RPBE//rev-vdW-DF2 run on Hf(NH3)Br2 on the mixed hafnium/nitrogen-terminated HfN (100) surface (remark: the same calculation in rev-vdW-DF2 missed its lab check) finished: E_f (vs. Hf(s), HBr(g), NH3(g), H2(g)) = -4.00 eV
ωB97M-V//ωB97X-D3(BJ) run on gaseous MnCp(CO)2(OH2), name: aquadicarbonyl(cyclopentadienyl)manganese finished: Mn 3d character of the excess-electron orbital in the fragmented anion = 42 %, C 2p character of the excess-electron orbital in the fragmented anion = 33 %, O 2p character of the excess-electron orbital in the fragmented anion = 20 %, spatial extent (rms radius) of the excess-electron orbital in the fragmented anion = 1.8 angstrom
r²SCAN molecular dynamics run on reconstructed adsorbate-free β-Si3N4(0001), recoil ejection of Si from the surface, 19.68 eV primary knock-on atom Si, 0.61 Å deeper than the outermost atom, 4 Si–N bonds to the slab, directed along the normal toward vacuum, 1.50 nm² cell, 0 K, one simulation finished: PE gain (t = 43.07 fs) = 13.23 eV, PE gain (t = 53.1 fs) = 14.03 eV, PE gain (t = 66.2 fs) = 15.00 eV, PE gain (t = 80.64 fs) = 15.87 eV, PE gain (t = 100.58 fs) = 15.81 eV
rev-vdW-DF2 run on the reaction CH3CCHC* → CH2CCHC* + H* on Si-terminated HfSi(210) (axes b < c < a) (remark: this method missed its lab check) finished: Ea from the adsorbed reactant = 0.91 eV
harmonic transition-state theory on optB88-vdW//rev-vdW-DF2 run on reaction Ir(MeCp)(chd)* + O* → Ir(chd)* + cyclo[C(CH3)(O)CHCHCHCH]* on Ir(211), chd: 1,3-cyclohexadiene (remark: the same calculation in rev-vdW-DF2 missed its lab check on barriers; an adsorbate's ring lies on the surface, and has nearly left its metal; the saddle is only one stage's, and another may be higher; a much lower path may exist; DFT didn't follow the whole path) finished: base-10 logarithm of the per-site forward rate constant in s⁻¹ at 200 °C and unit coverages = -25.7, base-10 logarithm of the per-site forward rate constant in s⁻¹ at 300 °C and unit coverages = -18.8, base-10 logarithm of the per-site forward rate constant in s⁻¹ at 400 °C and unit coverages = -14.0
r2SCAN run on diffusion of the interstitial Cl along the Σ7 (21-30) twin boundary in WC-type TaN (remark: not checked against measurements; a path might leave an antisite behind; the defect's lowest form includes an antisite, and might come apart; some host atoms leave their sites in the lowest form) finished: lowest-direction migration energy relative to bulk = -1.18 eV, migration barrier in the easiest direction minus the bulk's, plus the segregation energy = -9.84 eV
r²SCAN+rVV10 run on GeO2 glass, reaction Ge-O + HCl → Ge-Cl + H-O of one molecule with one Ge-O bond, reactant geometry with the molecule by one typical bond, r(Ge–O) = 1.74 Å, θ(Ge–O–Ge) = 127°, CN(attacked Ge) = 4 O, CN(leaving O) = 2 Ge (remark: a learned potential made the glass) finished: Bader effective charge of the Ge being attacked = 2.51 e, net Bader charge on the departing O = -1.25 e, net atomic charge of the molecule's Cl from Bader analysis = -0.34 e, atoms-in-molecules (AIM) net charge of the transferred hydrogen = 0.34 e
G0W0@ωB97X-D3(BJ)//ωB97X-D3(BJ) run on gaseous MoCl5, name: molybdenum pentachloride (remark: not checked against measurements) finished: binding energy of occupied level 13, counted from the highest, with levels of like energy grouped = 24.8 eV, binding energy of occupied level 14, counted from the highest, with levels of like energy grouped = 25.5 eV, binding energy of occupied level 15, counted from the highest, with levels of like energy grouped = 26.2 eV
PBEsol run on Al_3/SiO2(101) (α-cristobalite, 2.4 OSiMe3 nm⁻², 2.4 OH nm⁻²), lowest-energy isomer identified, without surface reaction (remark: the same calculation in r2SCAN+rVV10 missed its lab check; may include a change of the surface itself; an atom lies within the surface; rests on an intact structure that is metastable against reacting with the surface) finished: excess energy per atom relative to the bulk metal = 2.20 eV, energy released per atom on forming the adsorbed cluster from free gas-phase atoms (positive if exothermic) = 1.61 eV
r²SCAN with HSE06 band edges run on orthorhombic perovskite PZO (Pbam, no. 55), Bi on the Pb site, site 4h, CN = 8 (O), d_avg = 2.73 Å, growth conditions minimizing the defect's E_form, μ_Bi − μ_Bi(element) = 0 eV, μ_Pb − μ_Pb(element) = -0.35 eV (remark: an unsure finite-size correction; not checked against measurements) finished: formation energy in the -5 charge state with the Fermi level at the valence band maximum = 17.52 eV
RPBE run on Cl substituting for Si at the coincidence interface of Pnma NiSi(010) with Ta-terminated WC-type TaN(0001), one impurity atom per 1.42 nm², near-coincidence match of 5:19 surface cells, in-plane rotation 7.4°, misfit accommodated by straining TaN 3.5% and -3% (remark: the same calculation in r2SCAN missed its lab check; an idealized interface, with no sites tried inside the TaN; the conductor would break within itself first) finished: effect of solute on work of separation, per solute atom, Rice-Wang (positive = cohesion-enhancing, negative = embrittling), NiSi-side fracture surface carrying the solute = -2.92 eV
r²SCAN+rVV10 run on a single W adatom on graphene under 1.5% of biaxial tension (remark: this method missed its lab check on metal adatoms; functionals disagree on its spin) finished: adatom adsorption energy, E_ads = E(slab+atom) − E(slab) − E(atom) = -0.673 eV
HSE06 run on near-interface N_O in an a-HfO2/a-InGa3Zn2O8 stack, a-HfO2 side, 5.5 Å from interface 1, site with 4 Hf nearest neighbors (remark: one site in one model) finished: net spin polarization N↑ − N↓ in charge state +5 = 0.00 μB, shortest bond length of the N atom, to O, charge state +5 = 1.208 angstrom, atomic charge of N in the intrinsic atomic orbital basis, charge state +5 = 0.33 e
ωB97X-D3(BJ) run on the gas-phase ligand exchange GeCl4 + BBr3 → GeBrCl3 + BBr2Cl finished: activation entropy ΔS‡ at 298 K and 1 bar for the singlet pathway from isolated reactants = -169.2 J/(mol K), zero-point energy correction to the activation enthalpy from separated reactants (singlet pathway) = 1.5 kJ mol⁻¹
r2SCAN run on cubic yttria, Zr on the Y site next to interstitial O, +1 charge state, on the yttrium site with 6 oxygen neighbors between 2.25 and 2.33 Å finished: net Bader charge of one oxygen atom located 1.1 Å from the centre of the defect = -0.74 e, net Bader charge of one oxygen atom located 1.5 Å from the centre of the defect = -0.77 e, net Bader charge of one oxygen atom located 2.2 Å from the centre of the defect = -1.43 e, average net Bader charge of 2 oxygen atoms at a distance of 2.3 Å from the defect centre = -1.44 e, net Bader charge of one yttrium atom located 2.9 Å from the centre of the defect = 2.22 e, net Bader charge of one oxygen atom located 2.9 Å from the centre of the defect = -1.43 e
r²SCAN+rVV10 run on monolayer PtSe2 on a polar monolayer of α-In2Se3-type Al2Se3, 1×1 on 1×1 cells, the polar layer strained to fit, the polar layer's dipole away from PtSe2, which lies on its sixfold side (remark: not checked against measurements) finished: valence band edge Ev relative to the upper vacuum level (at fractional position 0.10 along the line from Γ to K) = -5.974 eV, layer-projected weight of the valence band maximum (VBM) on layer 1 from the bottom = 0.00 %, layer-projected weight of the valence band maximum (VBM) on layer 2 from the bottom = 100 %, energy of the conduction band bottom at M with the top-side vacuum level set to zero = -4.972 eV, fraction of the CBM probability density in layer 1 from the bottom = 98 %, fraction of the CBM probability density in layer 2 from the bottom = 2 %
r²SCAN+rVV10 run on amorphous InGaZnO4 with a surface OH density of 6.9 nm⁻², band of the rock of CH3 bonded to Sn (the lower in wavenumber of 2 such; 2 modes per cell) at the reacting site after the step O-SnMe3* + H2O → O-SnMe2(OH)* + CH4 (earlier: SnMe4 binds at O-H and loses Me as CH4), in-plane cell area of 1.2 nm² (remark: such values missed their lab check in r2SCAN+rVV10; one small patch, and a learned potential made the glass; the product may have lower forms) finished: intensity-weighted band center in the harmonic approximation = 748 cm^-1, harmonic frequency with H replaced by D = 561 cm^-1
DD-PBE0 on HSE06 geometries run on baddeleyite-type hafnia, Sn on the Hf site next to Cu at an interstitial site, charge 0, spin 1/2, about C1 symmetry, nucleus: O with 1 Sn at 2.15 Å and 3 Hf at 2.15 to 2.23 Å, 2.15 Å from the atom with the most spin (remark: this charge is never the stable one) finished: isotropic hyperfine parameter a for ¹⁷O = -43.1 MHz, ¹⁷O anisotropic HFCC A_aniso (A∥ = A_iso + 2A_aniso) = -8.17 MHz, ¹⁷O quadrupole coupling constant = -1.51 MHz, Voronoi spin population of the atom = 0.057 electrons
r2SCAN run on amorphous oxide of In and Ga in the atomic ratio 1:1, O atom (bonded to 3 Ga; 3.95 Å from the defect) at an O vacancy (charge 0; the missing O was bonded to 3 Ga; nearest metals Ga at 1.4 Å, Ga at 1.9 Å, Ga at 2.3 Å, In at 3.4 Å and Ga at 3.7 Å) (remark: such values missed their lab check; a learned potential made the glass) finished: C_Q(¹⁷O) = 6.21 MHz, η (EFG) = 0.29
r2SCAN run on amorphous In-Ga-Zn oxide (In:Ga:Zn = 10:1:1), O atom (bonded to 2 In, 1 Ga and 1 Zn; 3.21 Å from the defect) at an O vacancy (charge +2; the missing O was bonded to 2 In and 1 Zn; nearest metals Zn at 1.7 Å, In at 2.5 Å, In at 2.6 Å, In at 3.4 Å and In at 3.5 Å) (remark: not checked against measurements; a learned potential made the glass; without the cell's charged background, about 0.2 eV higher per unit of positive charge; with the core hole its sign may differ) finished: O 1s XPS binding energy shift (initial-state approximation) referenced to the mean of all O sites in the defect-free film = -0.10 eV, initial-state ΔBE(O 1s) vs. the same atom without the defect = 0.17 eV
r²SCAN+rVV10 run on antipolar orthorhombic (Pbca) Hf0.5Zr0.5O2 with Ba on 6.25% of the cation sites and compensating vacancies on 3.12% of the O sites, clamped to the polar phase's (111) plane at -2% biaxial strain, in its own lowest orientation, one quasi-random Hf15Zr15Ba2O62 cell finished: mean net Bader charge of Ba = 1.54 e, mean net Bader charge of Hf = 2.71 e, mean net Bader charge of Zr = 2.67 e, mean net Bader charge of O = -1.35 e
rev-vdW-DF2 run on CH3N(CH3)CH2C(CH3)O on the (101) face of Al/Cu-terminated θ-CuAl2 (remark: this method missed its lab check) finished: adsorption energy (negative values indicate binding) = -2.09 eV, formation energy ΔEf with respect to gaseous CH4, H2O, NH3 and H2 = 3.34 eV
ωB97M-V/C-PCM//B3LYP-D4 run on Ge–Ge bond rupture on HF2⁻ attack in aqueous medium (germanium represented by the cluster Ge(GeH3)(OH)2–GeH3), plus 3 explicit H2O, etchant conc. 1 M, proceeding associatively on a path other than the lowest found (remark: this method missed its lab check; ωB97M-V's barriers for Ge and SiGe are far above those from measured etch rates) finished: Δ‡G at 25 °C (greatest increase from the reactants or any preceding local minimum) = 108.3 kJ mol⁻¹
a mean-field microkinetic model on r²SCAN+rVV10//rev-vdW-DF2 (worse than guessing on published processes) run on Ti(CH3)Cl3/SiH4 thermal ALD of TiSi2 on Si/Ti-terminated C54-TiSi2(131) (a < b < c axes), doses: 10 Pa for 2 s then 100 Pa for 10 s, with 5 s purges (remark: this model missed its lab check; growth from the precursor alone may be false; the model has no sink for the precursor's carbon, so any that stays limits growth; saturation is unsure, as dense layers rebuild the surface; no growth of TiSi2, with solid C favoured; that may be false, as this functional puts deposition too far uphill; the outcome rests on a by-product's vapour pressure, which is very unsure) finished: net Si GPC at 200 °C = 0.00 atoms/nm², net Ti GPC at 200 °C = 0.00 atoms/nm²